DFT results

Calculations on lutetium monosilicide (LuSi) (space group No. 63) (Si excess of 0.2 at.%) with r2SCAN + dilute-defect thermodynamics (remark: this method missed its lab check on diffusion in compounds) yield an effective activation energy at 300 °C of diffusion by the Lu vacancy, formation plus migration (along b) of 3.63 eV, an effective activation energy at 300 °C of diffusion by the Lu interstitial, formation plus migration (along b) of 9.85 eV and an effective activation energy at 300 °C of diffusion by the Si interstitial, formation plus migration (along b) of 3.46 eV.